| crystal | space group | case | theory | result |
|---|---|---|---|---|
| Zn2BeS2Se | P3m1 | +3% (0001) biaxial strain, out-of-plane dimension fixed | DFT (PBEsol) | mean nearest-neighbor separation 2.266 Å; shortest bond length from Zn to its first coordination sphere 2.332 Å; first-shell Zn bond distance (max.) 2.451 Å |
| yttrium hexaboride | Pm-3m | cell parameters taken from LaB6 | r2SCAN meta-GGA | mean nearest-neighbor separation 1.856 Å; average distance from the Y site to its 24 nearest neighbors 3.051 Å |
| zinc-blende cadmium sulfide | F-43m | +2.25% (110) biaxial strain, out-of-plane dimension fixed | DFT (PBEsol) | mean nearest-neighbor separation 2.556 Å; shortest bond length from S to its first coordination sphere 2.556 Å; first-shell S bond distance (max.) 2.563 Å |
| silver gallium telluride | I-42d | cell parameters taken from AgInTe2 | DFT (PBEsol) | mean nearest-neighbor separation 2.753 Å; average distance from the Ga site to its 4 nearest neighbors 2.726 Å |
| silver gallium sulfide | I-42d | cell parameters taken from AgGaSe2 | DFT (PBEsol) | mean nearest-neighbor separation 2.450 Å; average distance from the S site to its 4 nearest neighbors 2.517 Å |
| potassium tantalate | Pm-3m | +2.4% (001) biaxial strain, out-of-plane dimension fixed | r2SCAN meta-GGA | mean nearest-neighbor separation 2.189 Å; shortest bond length from Ta to its first coordination sphere 1.998 Å; first-shell Ta bond distance (max.) 2.046 Å |
| In2BAs3 | I-4m2 | - | DFT (PBEsol) | mean nearest-neighbor separation 2.399 Å; cell parameter a 3.913 Å; c lattice constant 17.73 Å; average distance from the In site to its 4 nearest neighbors 2.578 Å |
| potassium tetrabromoplatinate(II) | P4/mmm | +2% (001) biaxial strain, out-of-plane dimension fixed | r2SCAN meta-GGA | mean nearest-neighbor separation 2.740 Å; shortest bond length from K to its first coordination sphere 3.446 Å; first-shell K bond distance (max.) 3.446 Å |
| PdHf2 | I4/mmm | +1% (001) biaxial strain, out-of-plane dimension fixed | DFT (PBEsol) | mean nearest-neighbor separation 2.869 Å; shortest bond length from Pd to its first coordination sphere 2.869 Å; first-shell Pd bond distance (max.) 2.869 Å |
| PdS | P63/mmc | on the lattice of NiS | DFT (PBEsol) | mean nearest-neighbor separation 2.340 Å; average distance from the Pd site to its 8 nearest neighbors 2.389 Å |
| niobium arsenide | I4_1md | cell parameters taken from NbP | DFT (PBEsol) | mean nearest-neighbor separation 2.521 Å; average distance from the As site to its 6 nearest neighbors 2.522 Å |
| Al3AgCo | P3m1 | cell parameters taken from CoCuAl3 | DFT (PBEsol) | mean nearest-neighbor separation 2.388 Å; average distance from the Ag site to its 11 nearest neighbors 2.608 Å |
| ordered InP0.5As0.5 | P-4m2 | cell parameters taken from In2PSb | DFT (PBEsol) | mean nearest-neighbor separation 2.667 Å; average distance from the As site to its 4 nearest neighbors 2.711 Å |
| HfVNbN3 | I4mm | on the lattice of HfTiNbN3 | r2SCAN meta-GGA | mean nearest-neighbor separation 2.115 Å; average distance from the V site to its 6 nearest neighbors 2.218 Å |
| AlCaSiH | P3m1 | cell parameters taken from SrAlSiH | DFT (PBEsol) | mean nearest-neighbor separation 2.122 Å; average distance from the Ca site to its 3 nearest neighbors 2.466 Å |
| Hf2Au | I4/mmm | +2.4% biaxial strain in the (001) plane, other dimensions held | DFT (PBEsol) | mean nearest-neighbor separation 2.983 Å; shortest bond length from Hf to its first coordination sphere 2.983 Å; first-shell Hf bond distance (max.) 3.283 Å |